Computed values

| Crystal | Space group | Method | Radius of the exciton by the Wannier-Mott model [Å] | Binding energy of the exciton by the Wannier-Mott model [eV] |
|---|---|---|---|---|
| monoclinic ordered CuGaTe1.5S0.5 | Cm, No. 8 | the Wannier-Mott model (on r2SCAN's masses and permittivity) | 68.2 | 0.010 |